With PBEsol, we obtain for the neutral point defect Sc_Sb in half-Heusler ScPtSb (F-43m) (vs. pure elements, 24 atoms/cell) a defect formation enthalpy ΔH_f of 1.83 eV.

With PET-OMat-S (machine-learned potential), we obtain for a neutral Hf vacancy (site 3 of 3) in Hf5CN4 (R-3m) (30-atom cell, from the pure elements) a defect formation enthalpy ΔH_f of 2.03 eV.

Calculations on the neutral point defect Sc_In (site 1 of 3) in ordered Sc0.5In0.5N (Pmm2) (vs. pure elements, 24 atoms/cell) with r2SCAN yield a defect formation enthalpy ΔH_f of -4.67 eV.

Calculations on the neutral point defect V_Si (next to 1 Si and 3 Sn) in ordered Sn0.25Si0.75 (R-3m) (Si-rich limit, 32-atom supercell) with LDA (remark: doubtful: it includes the strain energy of another functional's geometry) yield a defect formation enthalpy ΔH_f of 1.48 eV.

Calculations on the neutral point defect Ga_Al in Li3Al2GaO6 (C2/m) (vs. pure elements, 48 atoms/cell) with MACE-MPA-0 (machine-learned potential) yield a defect formation enthalpy ΔH_f of 3.04 eV.

Calculations on a neutral Ga-on-As antisite in CuPt-ordered Ga2PAs (R3m) (28-atom cell, from the pure elements) with PBE yield a defect formation enthalpy ΔH_f of 2.12 eV.

With PET-OMat-S (machine-learned potential), we obtain for the neutral point defect V_Al in Ti2Ni2AlSb (R3m) (vs. pure elements, 24 atoms/cell) a defect formation enthalpy ΔH_f of 3.76 eV.

Calculations on the neutral point defect V_Se (site 2 of 3) in ordered MoS0.5Se1.5 (P-6m2) (vs. pure elements, 36 atoms/cell) with BLYP (remark: doubtful: it includes the strain energy of another functional's geometry) yield a defect formation enthalpy ΔH_f of 1.78 eV.